Calculated properties

Formula & Space group & Method & Result \\
\hline
In$_{2}$GaAs$_{3}$ & No. 44 & GGA-PBEsol & volume 26.2 Å³/atom \\
HfSi$_{3}$O$_{8}$ & No. 5 & GGA-PBE & shortest distance from Hf to its first shell of neighbours 1.936 Å; longest distance from Hf to its first shell of neighbours 1.943 Å \\